Formula	Symmetry	Case	Functional	Result
RbNa2H3	Immm	-	AFQMC	cohesive energy 1.960 eV/atom
CuAg3	Pm-3m	on the lattice of PdAg3	rMS-RPBEl	calculated band gap 0.0 eV
TiGe	P63/mmc	-	DFT (r2SCAN)	lowest optical phonon at the zone centre (negative if imaginary) 160.6 cm⁻¹
Ti4TaAg3	P4/mmm	-	DFT (PBEsol)	energy of formation 0.0 eV per atom